Within SG4, Ca2CuAl7 (P4mm, No. 99) is found to have a calculated band gap of 0.00 eV.